First-principles data

With r2SCAN, we obtain for TiNiRhSn (space group F-43m) an average Bader volume of Ti of 9.9 Å3, an average Bader volume of Ni of 13.8 Å3, an average Bader volume of Rh of 18.9 Å3 and an average Bader volume of Sn of 17.1 Å3.
Calculations on Ta4InSiC2 (space group P-6m2) with r2SCAN yield an average Bader volume of Ta of 13.6 Å3, an average Bader volume of In of 22.1 Å3, an average Bader volume of Si of 17.7 Å3 and an average Bader volume of C of 11.3 Å3.
With r2SCAN, we obtain for Bi3InTa4O16 (space group P1) an average Bader volume of Bi of 17.4 Å3, an average Bader volume of In of 12.4 Å3, an average Bader volume of Ta of 9.2 Å3 and an average Bader volume of O of 13.4 Å3.
Calculations on CsAgMn₂Cl₆ (space group C2/c) with r²SCAN+U+rVV10 yield an average Bader volume of Cs of 36.8 Å3, an average Bader volume of Ag of 20.2 Å3, an average Bader volume of Mn of 12.6 Å3 and an average Bader volume of Cl of 31.1 Å3.
With r2SCAN, we obtain for Rh₂In (space group Pnma) an average Bader volume of Rh of 16.4 Å3 and an average Bader volume of In of 14.2 Å3.
Calculations on Cs₂Rb₃TlCl₆ (space group C2/m) with r²SCAN+rVV10 yield an average Bader volume of Cs of 38.7 Å3, an average Bader volume of Rb of 29.0 Å3, an average Bader volume of Tl of 35.0 Å3 and an average Bader volume of Cl of 38.6 Å3.
Calculations on SrCa₃Ag (space group P2₁/m) with r2SCAN yield an average Bader volume of Sr of 32.8 Å3, an average Bader volume of Ca of 32.6 Å3 and an average Bader volume of Ag of 66.9 Å3.
Calculations on Ni₂AuSn (space group Pmmn) with r2SCAN yield an average Bader volume of Ni of 11.7 Å3, an average Bader volume of Au of 18.4 Å3 and an average Bader volume of Sn of 16.0 Å3.